We ran MS-PBEl on ZnTiO3 [R-3] (R-3-type order, 38% pairs of dissimilar atoms) (remark: doubtful: it includes the strain energy of another functional's geometry) and found that its energy per atom referenced to the R-3-ordered phase with 25% unlike pairs is 32.83 meV atom⁻¹. We ran r2SCAN on MgTiO3 [R32] (R32-type order, 75% pairs of dissimilar atoms) and found that its energy per atom referenced to the R-3-ordered phase with 25% unlike pairs is 53.14 meV atom⁻¹. We ran AM05 on MgGeO3 [R3] (R3-type order, 88% pairs of dissimilar atoms) (remark: doubtful: it includes the strain energy of another functional's geometry) and found that its energy per atom referenced to the R-3-ordered phase with 25% unlike pairs is 69.64 meV atom⁻¹.